First-principles data

titanium orthosilicate (TiSiO4) [Cmmm]; PBEsol; highest zone-centre vibration of the computed cell 849.0 cm⁻¹
AlB2N3 [Cm], (010) face, film thickness 6.6 Å; HSE06@PBE; calculated smallest direct gap 3.427 eV